DFT results

r2SCAN predicts that LaTaON2 [Cc] has a net magnetic moment μ of 0.00 μ_B/atom. r2SCAN+rVV10 predicts that pyrite-type platinum dibismuthide [Pa-3, no. 205] has a solar absorptance αs (flat surface) of 36 % and a mean absorption cross section per unit volume of a small sphere in water at wavelengths from 400 to 700 nm of 10.4 μm² per μm³. PBEsol gives Hf4CN3 [I4/mmm] (wavelength: 800, thickness: 10) a redness (a*) of -6, a colour coordinate b* of 52, a C* of 52, a solar absorptance αs (flat surface) of 23 %, a visible light transmittance of a film 10 nm thick of 70 % and an energy width of the hyperbolic regime of 0.00 eV. PET-MAD, anharmonic (SCPH), on a structure that the potential relaxed and DFT didn't predicts that CsTi2O3F3 [R3m, no. 160] (temperature: 300) has a static frequency of the softest supercell mode at 300 K from SCPH with an MLIP of 39 cm-1, a lowest cell-doubling ω_static (SCPH, 300 K, MLIP) of 39 cm-1, a static ω(Γ) of the lowest optical mode, if IR-active, at T = 300 K (SCPH, MLIP) of 56 cm-1, an anharmonicity metric σA (MLFF-based SCPH, T = 300 K) of 0.25, a SCPH phonon free energy at 300 K using a machine learning interatomic potential of 20.5 meV atom⁻¹ and a minimum T with no imaginary phonon modes (SCPH + MLIP) of 0.0 K.